* CoPt2Cu3 in Pmmm: r2SCAN density of states within about 0.2 eV of the Fermi level 0.488 states/eV per atom, spin polarisation near the Fermi level -35.45 %, shear modulus (Hill average) 69.41 GPa, Young's modulus (Hill average) 186.2 GPa, largest spin moment on one atom 2.191 μB, Poisson's ratio (Hill average) 0.342
* Gd2S2Te in P-3m1, trigonal: PBEsol largest spin moment on one atom 6.770 μB
* intermetallic AuNi8CuSn2 in P3m1, trigonal: PBEsol energy of formation -0.04 eV per atom
* NaHgPbSb in F-43m: LDA calculated band gap 0.00 eV